{"formula": "(101̄0)-oriented hexagonal Ti₂NiAl₃ surface", "sg": "P6₃/mmc, No. 194", "case": "4.4 Å film", "xc": "r²SCAN+SOC", "average DOS within approximately ±0.2 eV of the Fermi level [states/eV per atom]": 0.762, "largest atomic spin magnetic moment [μB]": 0.785, "magnitude of the largest atomic orbital magnetic moment [μB]": 0.007}
{"formula": "MgYPt₂", "case": "(110) film, about 7 Å thick, with Al for the outermost Mg", "xc": "BEEF-vdW", "average DOS within approximately ±0.2 eV of the Fermi level [states/eV per atom]": 0.359}
{"formula": "(001)-oriented orthorhombic Nb₂Sn₃ surface", "sg": "Cmce, No. 64", "case": "14.2 Å film", "xc": "r²SCAN", "average DOS within approximately ±0.2 eV of the Fermi level [states/eV per atom]": 0.580}
{"formula": "monoclinic BaPtAuBi₂", "sg": "P2₁/m, No. 11", "xc": "BLYP", "average DOS within approximately ±0.2 eV of the Fermi level [states/eV per atom]": 0.387}
{"formula": "monoclinic NbPtS₂Se₂", "sg": "Pm, No. 6", "case": "sheet, 2 layers", "xc": "r²SCAN+D3(BJ)", "average DOS within approximately ±0.2 eV of the Fermi level [states/eV per atom]": 0.527}
{"formula": "trigonal CoPt₂Ni₃", "sg": "P3̄m1, No. 164", "xc": "r²SCAN", "average DOS within approximately ±0.2 eV of the Fermi level [states/eV per atom]": 1.071, "spin polarisation in the vicinity of the Fermi level [%]": -70.30, "largest atomic spin magnetic moment [μB]": 2.081}
{"formula": "(101)-oriented tetragonal YPdAs₂ surface", "sg": "P4/nmm, No. 129", "case": "11.1 Å film", "xc": "r²SCAN", "average DOS within approximately ±0.2 eV of the Fermi level [states/eV per atom]": 0.540}
{"formula": "(001)-oriented orthorhombic Pd₆Au₃In₂Sb surface", "sg": "Immm, No. 71", "case": "19.3 Å film", "xc": "DFT-LDA", "average DOS within approximately ±0.2 eV of the Fermi level [states/eV per atom]": 0.457}
{"formula": "(112̄0)-oriented rhombohedral Ru₃Rh₃Co₂ surface", "sg": "R3̄m, No. 166", "case": "4.0 Å film", "xc": "GGA-PBEsol", "average DOS within approximately ±0.2 eV of the Fermi level [states/eV per atom]": 1.634, "spin polarisation in the vicinity of the Fermi level [%]": -10.20, "largest atomic spin magnetic moment [μB]": 1.791}
{"formula": "BaIrRhB2", "sg": "I-4m2", "xc": "GGA-PBEsol", "average DOS within approximately ±0.2 eV of the Fermi level [states/eV per atom]": 0.247, "modulus of rigidity (Hill average) [GPa]": 60.99, "Young's modulus (Voigt–Reuss–Hill average) [GPa]": 152.9, "C11 [GPa]": 265.4, "C12 [GPa]": 101.8, "C13 [GPa]": 37.62}
{"formula": "(101̄0)-oriented hexagonal TiCu₂ surface", "sg": "P6/mmm, No. 191", "case": "14.5 Å film", "xc": "optB86b-vdW", "average DOS within approximately ±0.2 eV of the Fermi level [states/eV per atom]": 0.832}
{"formula": "Hf2Mn3Ge", "sg": "P63/mmc", "case": "(10-10) surface, 12.8 Å film", "xc": "HSE", "average DOS within approximately ±0.2 eV of the Fermi level [states/eV per atom]": 0.513, "spin polarisation in the vicinity of the Fermi level [%]": -28.90, "largest atomic spin magnetic moment [μB]": 4.122}
{"formula": "(101̄0)-oriented trigonal Ta₂W surface", "sg": "P3̄m1, No. 164", "case": "7.9 Å film", "xc": "HISS", "average DOS within approximately ±0.2 eV of the Fermi level [states/eV per atom]": 0.885}
{"formula": "(110)-oriented cubic PdCuAl₂ surface", "sg": "Fm3̄m, No. 225", "case": "6.4 Å film", "xc": "r²SCAN+SOC", "remark": "doubtful", "average DOS within approximately ±0.2 eV of the Fermi level [states/eV per atom]": 0.351}
{"formula": "ScZrIn", "sg": "P63/mmc", "case": "(10-10) surface, 17.3 Å film", "xc": "HSE", "remark": "doubtful: the cells may differ in a second way, such as a distortion that only some of them made, so their differences needn't come from the stated change", "average DOS within approximately ±0.2 eV of the Fermi level [states/eV per atom]": 0.715}
{"formula": "(100)-oriented tetragonal SrCo₂Ga₂ surface", "sg": "P4/nmm, No. 129", "case": "4.2 Å film", "xc": "PBEsol+SOC", "average DOS within approximately ±0.2 eV of the Fermi level [states/eV per atom]": 0.803, "largest atomic spin magnetic moment [μB]": 1.287, "magnitude of the largest atomic orbital magnetic moment [μB]": 0.115}